clean TiN(100) slab, O atom (bonded to Ti of the surface; one of 3 alike) of reacted O3 (split into 3 × O (on Ti)), adsorbate coverage of 0.86 per nm²
functional: PBEsol ΔSCF on r2SCAN+rVV10 geometries
remark: not checked against measurements; other products may be lower
core-level O 1s binding-energy shift (relative to O bonded to O in gaseous O3, after adding the adsorbate-free surface's work function): -10.04 eV

2×1 reconstruction of the Si₀.₅Ge₀.₅ (100) surface terminated with one hydrogen per dimerized atom, reaction Si-H* + PH3 → Si-PH2* + H2, 1.22 nm² surface unit cell
functional: rev-vdW-DF2//r2SCAN+rVV10
remark: r2SCAN+rVV10 missed its lab check on barriers; one random arrangement of the alloy
activation barrier (from the adsorbed state): 2.00 eV
transition-state energy (relative to the separated reactants): 1.78 eV

(112̄0) 180° domain wall in wurtzite AlN, armchair inversion domain wall, biaxial strain of +4% normal to the polar axis
functional: r2SCAN+rVV10
remark: not checked against measurements
wall energy: 240 mJ/m²
barrier for the whole wall to move one step: 196.5 mJ/m²
field that removes the barrier for the whole wall to move at 0 K: 18 MV/cm
change in polarization across the wall: 232.2 μC/cm²

wurtzite ZnO (P63mc), Li on Zn's site next to a vacancy of Zn, in its lowest form at each charge
functional: HSE06
remark: the pair may not be bound; an unsure charge correction; not checked against measurements
relaxation volume (charge -3, Fermi level at the valence band top): 1.6 Å³
relaxation volume (charge -3, Fermi level at the conduction band bottom): -6.2 Å³

Ru(PF3) adsorbed on Ru(0001)
functional: r2SCAN+rVV10//rev-vdW-DF2
remark: the same calculation in rev-vdW-DF2 missed its lab check; a bond is so stretched that an adsorbate may be little more than its pieces; a ligand is bound by another atom than usual
formation energy (against Ru(s), HF(g), PH3(g) and H2(g)): -2.26 eV

gaseous SiPhF3, name: trifluoro(phenyl)silane
functional: B2GP-PLYP-D3(BJ)//ωB97X-D3(BJ)
remark: not checked against measurements; the ion is at best metastable
anion vertical detachment energy: 0.14 eV

β-Si3N4(0001) with 6.0 NH2 and 6.0 NH per nm², etch step (*N)2SiF2 + HCOOH(g) → (*N)SiF2(OCHO) + *NH (HCOOH breaking the Si-N back bond; once the site has reacted with 1 HF; the site also has a dative bond to *NH2), 1.50 nm² cell
functional: rev-vdW-DF2//r2SCAN+rVV10
remark: r2SCAN+rVV10 missed its lab check on barriers; other bonds change too
reverse barrier: 3.10 eV

amorphous phosphosilicate with a 1:8 phosphorus-to-silicon atom ratio (represented by Si₃₂P₄O₇₄), reaction P-O + NH3 → P-NH2 + H-O of one molecule with one P-O bond, one scissile bond of 1.58 Å selected for a low-lying transition state, with 4 O around the target P and 2 P around the leaving O, whose other bond is at 132° to it
functional: r2SCAN on r2SCAN+rVV10 geometries
remark: barely checked against measurements; the glass is a bond-switching model; other bonds change too; probably about 0.2 eV too low, to judge by coupled cluster on molecules; includes the molecule's move from another atom, where it may react more easily
activation barrier (from the molecule's lowest state beside the bond): 2.05 eV

the gas-phase dissociation Ir(SiH3)(CO)3 → Ir(SiH3)(CO)2 + CO
functional: CCSD(T)//ωB97X-D3(BJ)
remark: not checked against measurements
bond dissociation energy at 0 K: 1.60 eV

β-Ga₂O₃:Sc (C2/m) with [Sc] = 3.2×10²¹ cm⁻³ (8.33% of the Ga sites), periodic array of neutral dopants, site beside 6 O, at the undoped r2SCAN lattice
functional: r²SCAN
remark: not checked against measurements
mean linear lattice strain if the cell were freed: 0.664 %
lattice strain along a if the cell were freed: 0.786 %
lattice strain along b if the cell were freed: 0.759 %
lattice strain normal to a and b if the cell were freed: 0.447 %
linear lattice strain per dopant density: 2.09 Å³
theoretical change in the band gap from the dopants' lattice strain alone: -0.157 eV

hydroxylated α-Al₂O₃(0001) termination with 15.3 μ-OH/nm², C atom (in C8H11O2Si; bonded to 3 H and O; one of 2 alike) of the adsorbed product of the step O-H* + SiPh(OMe)3 → O-SiPh(OMe)2* + MeOH, adsorbate coverage of 0.73 per nm²
functional: r2SCAN ΔSCF on r2SCAN+rVV10 geometries
remark: its lab check passed, but had no case like this; the product may have lower forms
core-level C 1s binding energy (from the vacuum level of the adsorbate-free surface, calibrated to one measured line): 291.21 eV

the reaction ring-C6* → chain-C6* on Rh(211), chain-C6: a chain of bare carbon atoms, ring-C6: a ring of bare carbon atoms
functional: rev-vdW-DF2
remark: not checked against measurements
reaction energy (each species adsorbed separately): -1.40 eV

am-Ga₂O₃, Ga atom (bonded to 5 O; 3.48 Å from the defect) at an O vacancy holding two H (charge +2; as one H on metal and a hydroxyl; the missing O was bonded to 3 Ga; nearest metals Ga at 1.8 Å, Ga at 1.9 Å, Ga at 2.4 Å, Ga at 3.1 Å and Ga at 3.5 Å)
functional: r²SCAN
remark: such values missed their lab check; a learned potential made the glass
quadrupole coupling C_Q of ⁷¹Ga: -16.6 MHz
field-gradient asymmetry η: 0.20

silanol-terminated SiO₂(101) in the α-cristobalite structure, α_OH = 4.9 OH/nm² (single silanols only), reaction Si-O-H* + HfCl4 → Si-O-HfCl3* + HCl (next cycle's ligand exchange; following O-H* + SiCl4 → O-SiCl3* + HCl and then O-SiCl3* + H2O → O-SiCl2(OH)* + HCl and then O-SiCl2(OH)* + H2O → O-SiCl(OH)2* + HCl and then O-SiCl(OH)2* + H2O → O-Si(OH)3* + HCl; the grafted Si is bonded to one O of the surface), surface cell area 1.63 nm²
functional: r2SCAN+rVV10
zero-point correction to the activation barrier (from the adsorbed state): -0.12 eV
zero-point correction to the transition-state energy (relative to the separated reactants): -0.12 eV
zero-point correction to the adsorption energy before reaction: 0.00 eV
zero-point correction to the reaction energy (from the separated reactants to the separated products): -0.13 eV

Si-terminated bare CoSi₂(111) surface (outermost trilayer Si-Co-Si), surface Si atom (bonded to 3 Co and 3 Si; level with the surface's top heavy atom; one of 9 alike)
functional: RPBE ΔSCF on r2SCAN+rVV10 geometries
remark: its lab check passed, but had no case like this
core-level Si 2p3/2 binding energy (from the Fermi level, calibrated to one measured line): 98.67 eV
core-level Si 2p3/2 binding-energy shift (relative to the substrate's own line): -0.82 eV

[FeF(OH)(H₂O)₄] in aqueous solution, octahedral, S = 2
functional: B3LYP-D4/C-PCM with 12 explicit outer waters
mean bond length from Fe to F: 2.007 Å
mean bond length from Fe to hydroxide: 2.042 Å
mean bond length from Fe to water: 2.255 Å
number of hydrogen bonds donated to the outer waters: 8
number of hydrogen bonds accepted from the outer waters: 7

N on O's site in amorphous InGaZnO4 (cooled at 3 K/ps), at an O site originally bonded to Ga at 1.89 Å, Ga at 1.89 Å, Ga at 1.92 Å, Fermi level at the conduction band minimum, against ½N2 and ½O2
functional: r²SCAN
remark: a learned potential made the glass; not checked against measurements, and a related check on crystals missed; one site in one model
formation energy (charge -1): 3.64 eV

Si, Cu at a substitutional site, total magnetization (μB): 0 for q = -1, 1 for q = -2
functional: HISS
remark: the spin is unsure; a lower electronic state was found; the carrier changes its orbital on the way; such barriers missed their lab check, and real ones can be far lower
classical capture barrier from the configuration-coordinate curves (electron capture at charge -1): 0.11 eV
Marcus capture barrier (electron capture at charge -1): 0.03 eV

BCl₂_ads on molybdenum (110)
functional: optB88-vdW//rev-vdW-DF2
remark: the same calculation in rev-vdW-DF2 missed its lab check; some starts fell apart, so it may be short-lived
formation energy (against HCl(g), BH3(g) and H2(g)): -3.32 eV

loss of one H atom from adsorbed SiH₃OH to the surface, forming SiH₂OH* and H*, on Si-terminated WSi₂(112) in the tetragonal phase
functional: RPBE//rev-vdW-DF2
activation barrier from the adsorbed reactant: 0.39 eV
energy of the transition state relative to the gas-phase reactant: 0.39 eV

reaction W((CH3)3CN)2(N(CH3)2)2* → W(CH3C(CH2)(CH3)N)((CH3)3CN)(N(CH3)2)2* + H* on W(110)
functional: harmonic transition-state theory on rev-vdW-DF2
remark: this method missed its lab check on barriers
log10 of the forward rate constant in s⁻¹ (200 °C): 8.5
log10 of the forward rate constant in s⁻¹ (300 °C): 9.3
log10 of the forward rate constant in s⁻¹ (400 °C): 9.8
log10 of the backward rate constant in s⁻¹ (300 °C, per site at unit coverages): 2.5
log10 of the reaction probability per collision from the gas (300 °C): 0.0

gas-phase dissociative ionization e⁻ + ZrCl2(NMe2)2 → ZrCl2(NMe2)⁺ + NMe2 + 2 e⁻
functional: B2GP-PLYP-D3(BJ)//ωB97X-D3(BJ)
remark: not checked against measurements
thermochemical threshold energy at 0 K: 10.67 eV

amorphous ternary oxide containing indium and gallium in a mole ratio of 1 to 5, O atom (bonded to 1 In and 2 Ga at 1.82 to 2.22 Å), undefected host, quenched structure no. 2
functional: r2SCAN with semicore states
remark: such values missed their lab check; a learned potential made the glass
quadrupole coupling C_Q of ¹⁷O: 5.18 MHz

gas-phase reaction Ir(C5Me5)(cod) + NH3 → Ir(NH2)(cod) + C5Me5H, cod: 1,5-cyclooctadiene
functional: PBE0-D3(BJ)
magnitude of the transition state's imaginary frequency: 591 cm-1
N-H distance in the transition state (breaking bond): 1.473 Å
Ir-C distance in the transition state (breaking bond): 3.220 Å
C-H distance in the transition state (forming bond): 1.234 Å
Ir-N distance in the transition state (forming bond): 2.041 Å